Computed values

Compound  Space group  System  Theory  Remark  Result  experiment
MnTiVO4  Cm  -  r²SCAN  -  formation energy per atom -2.63 eV atom⁻¹  -
V2Ta3Nb2C7  R3m  -  GGA-PBEsol  -  electronic DOS in a window of about ±0.4 eV centered on the Fermi energy 0.393 states/eV per atom  -
Co3 Mn3 Ni4  P3m1  -  MACE-MPA-0 (machine-learned potential)  -  B0 177 GPa  -
NiMoCl6  R-3  -  HSE  -  net spin moment 0.00 μB/atom  -
Co5 Fe1  Cmmm  in the unit cell of Cu₅Fe  GGA-PBEsol  -  calculated VBM–CBM gap 0.00 eV  -
Rb1 Sc2 Se4 Tl1  P-6m2  -  r²SCAN  -  average volume per atom 26.9 Å³ per atom  -
Al2 Ca2 Se5  P-3m1  -  DFT-LDA  -  electron effective mass m* 0.18 m₀  -
V2Cu3Pd3  Fmmm  -  WC  -  net spin moment 0.66 μB/atom  -
MnFe3  P4/mmm  -  GGA-PBEsol  -  electronic DOS in a window of about ±0.2 eV centered on the Fermi energy 1.031 states/eV per atom; average band velocity magnitude at EF 2.506 10⁵ m/s; spin polarization P close to the Fermi level 41.85 %; maximum site-projected spin moment 2.263 μ_B; ΔE relative to P2/m -6.46 meV per atom  -
I1 In1 Y1  P-3m1  -  DFT-LDA  doubtful: it includes the strain energy of another functional's geometry  formation energy per atom -1.10 eV atom⁻¹  -
Bi2 O6 Sr1  P-31m  -  HSE  -  calculated VBM–CBM gap 2.70 eV  optical gap = 2.0 eV (diffuse reflectance)
S2 Se4 Ti1 Zr2  P3m1  +1% biaxial strain parallel to (0001)  r2SCAN+D3(BJ)-ATM  -  E(ε) − E(0) 2.012 meV per atom; average of the two in-plane principal stresses (tension taken as positive) 1.413 GPa  -